DFT results

Task: estimate the hybrid DFT (HSE06) result for Be on Al's site next to S on N's site in wurtzite AlN (space group P63mc) (charge +1, spin 1/2, about Cs symmetry, nucleus: Be with 2 N at 1.63 Å and 1 S at 2.04 Å, part of the defect, 2.5 Å from the atom with the most spin).
Answer: principal ⁹Be hyperfine value (smallest in size) 0.41 MHz, principal ⁹Be hyperfine value (middle in size) 2.39 MHz and principal ⁹Be hyperfine value (largest in size) 2.43 MHz

Task: estimate the DFT (r2SCAN) result for a Ga atom (bonded to 5 O; 2.80 Å from the defect) at an O vacancy holding two H (charge +2; as one H on metal and a hydroxyl; the missing O was bonded to 1 In, 1 Ga and 1 Zn; nearest metals Ga at 2.0 Å, In at 2.2 Å, Zn at 2.2 Å, Ga at 3.2 Å and Ga at 3.8 Å) in In-Ga-Zn oxide (amorphous, 1:4:1 metal atomic ratio) (remark: not checked against measurements; a learned potential made the glass; without the cell's charged background, about 0.2 eV higher per unit of positive charge; with the core hole its sign may differ).
Answer: initial-state Ga 1s binding-energy shift (relative to its element's mean in the defect-free film) 0.13 eV and initial-state Ga 1s binding-energy shift (relative to the same atom without the defect) 0.30 eV

Task: estimate the ωB97M-V/SMD//B3LYP-D4 result for the reaction between CH3C(O)OOH and Si(OH)3(Ge(GeH3)3) forming CH3COOH and Si(OH)3(OGe(GeH3)3) in aqueous solution (solutes in molecular (undissociated) form, 1 M in pure water, implicit solvation only) (remark: checked against only a few measurements).
Answer: Gibbs energy of reaction at 25 °C -454.4 kJ/mol and electronic energy of reaction -461.3 kJ/mol

Task: estimate the LDA on r2SCAN+rVV10 geometries result for a short-circuited Mo(110)/wurtzite Al0.67Sc0.33N(0001)/Mo(110) capacitor (8 cation planes thick, ordered alloy with zigzag chains of the rarer cation, bcc Mo strained to fit the film, abrupt single-domain model, with W in place of the metal of the electrode's first plane at its top interface, polarized away from the top interface) (remark: not checked against measurements).
Answer: out-of-plane electric field in the film (negative if it opposes the polarization) 2.1 MV/cm

Task: estimate the ωB97X-D3(BJ) result for gaseous BMe3(OMe2) (name: (dimethyl ether)trimethylboron).
Answer: Hirshfeld charge on the B atom 0.10 e, Hirshfeld charge on each methyl ligand -0.13 e and Hirshfeld charge on the dimethyl ether ligand 0.28 e

Q: What does r2SCAN+rVV10 with HSE06 band edges + a hydrogenic model with r2SCAN's band mass give for interstitial K in In4AsP3 (space group P-43m) (an ordered alloy, in the growth that favours it most, with chemical potentials relative to the elements of -0.99 eV for K) (remark: a lower state may be missing; not checked against measurements)?
A: The formation energy with Fermi level at valence band top (charge 0) is 2.61 eV.

Task: estimate the RPBE on rescaled r2SCAN geometries result for Br trapped at a vacancy of W in WN (space group Pm-3m, cubic) (remark: not checked against measurements; the lowest interstitial has a host atom off its site, which may take a high barrier to reach; in the undisturbed crystal it would dissolve less, bind to vacancies much more strongly and perhaps move faster; the small cell strains the interstitial, raising its energy).
Answer: log10 of the vacancies per host atom needed to trap half of the Br (100 °C) -57.7, log10 of the vacancies per host atom needed to trap half of the Br (400 °C) -32.0 and log10 of the vacancies per host atom needed to trap half of the Br (800 °C) -20.1

Q: What does RPBE//r2SCAN+rVV10 give for the reaction H(surface) + 1/2 Br2(g) → Br(surface) + 1/2 H2(g) on diamond(100)-(2×1), with one H on each dimer atom, after replacing 15.8 H per nm² by Br (1.01 nm² cell) (remark: r2SCAN+rVV10 missed its lab check on metals; a rebuilt layer, which a real surface needn't reach)?
A: The mean reaction energy (from zero up to this coverage) is 1.91 eV.

Q: What does HSE06+D3(BJ) give for a V_S–2H complex near the a-HfO2/monolayer MoS2 interface (1.5 Å from interface 1 in monolayer MoS2) (remark: one site in one model; the passivant doesn't stay bonded at the defect; a broken-symmetry spin state; its depth differs with its charge; this method missed its lab check)?
A: The isotropic Mo-95 hyperfine coupling of the atom with the most spin (charge state +1) is 41.2 MHz.

Q: What does r2SCAN+rVV10 give for one Ne atom in amorphous Al3O3N (at one cell's lowest site, centred 2.51 Å from the nearest atom of the undisturbed glass, closest contact Ne to O 2.61 Å, at rest) (remark: a learned potential made the glass)?
A: The harmonic wavenumber of the guest with the glass held still (highest mode) is 210 cm-1, the harmonic wavenumber of the guest with the glass held still (2nd highest mode) is 150 cm-1 and the harmonic wavenumber of the guest with the glass held still (3rd highest mode) is 100 cm-1.

Task: estimate the DFT (r2SCAN) result for a P-site vacancy in zinc-blende GaP (charge -3, atom: P with 4 Ga at 2.32 to 2.42 Å, 3.9 Å from the defect) (remark: metastable, as the same atoms form a lower defect; the vacancy's electrons may be shared out unevenly).
Answer: Bader charge of P (ground state) -0.82 e and change in the Bader charge of P (from the perfect crystal) -0.02 e

Task: estimate the hybrid DFT (HSE06) result for Au on Si's site next to Se on Si's site in diamond cubic Si (space group Fd-3m) (charge 0, spin 1/2, about Cs symmetry, nucleus: Si with 4 Si at 2.35 to 2.36 Å, 5.82 Å from the atom with the most spin, mean of 2 alike) (remark: sensitive to the k-mesh).
Answer: net spin on the atom (in its Voronoi cell) 0.014 electrons, net s spin on the atom (in its PAW sphere) 0.001 electrons and net p spin on the atom (in its PAW sphere) 0.005 electrons

Q: What does r2SCAN with semicore states give for an In atom (bonded to 6 O at 2.11 to 2.27 Å) in amorphous In-Zn oxide (In:Zn = 5:1) (defect-free, quenched sample 7) (remark: such values missed their lab check, which had only other elements; a learned potential made the glass)?
A: The quadrupole coupling C_Q of ¹¹⁵In is 136 MHz.

Q: What does rev-vdW-DF2 give for the reaction Al(dmap)Cl* → Al(dmap)* + Cl* on Al-terminated NiAl(100) (dmap: 1-dimethylamino-2-propoxide) (remark: this method puts whole depositions too far uphill)?
A: The reaction energy (each species adsorbed separately) is -0.16 eV.

Task: estimate the DFT (r2SCAN) result for an added La atom in a-SiCN:H (H content 21 at.%) (net charge +1, mean of per-cell minimum-energy sites) (remark: the glass is a bond-switching model; the guest binds to a flaw of the glass in some cells).
Answer: Bader charge of La 2.07 e and net spin moment 0.0 μB

Task: estimate the DFT (r2SCAN) result for interstitial O near the interface of SiO2 on 4H-SiC(11-20) (1.4 Å into the 4H-SiC from interface 1, bonded to 2 Si at charge +2, bonded to 3 Si at charge -2) (remark: one site in one model; includes a wider rearrangement of the stack; its rebonding leaves an atom further out short of a bond; the defect moves or rebonds away from this site; the same calculation in HSE06 missed its lab check).
Answer: effective correlation energy U (charge +1) 0.98 eV and effective correlation energy U (charge 0) 2.56 eV